Task: estimate the r2SCAN+rVV10 result for a surface Ru atom (bonded to 3 H and 9 Ru, and to Cl of the adsorbate; 0.1 Å above the adsorbate-free surface's top heavy atom; one of 3 alike) beside adsorbed atomic Cl on H-covered Ru(0001) (θ = 1 ML, fcc sites) (adsorbate coverage of 0.99 per nm²).
Answer: length of the shortest ruthenium–hydrogen bond 1.87 Å, longest Ru–H bond length 1.88 Å, min. Ru-Ru bond distance 2.63 Å, longest Ru-Ru bond distance 2.74 Å and Ru–Cl bond length to the adsorbate 2.51 Å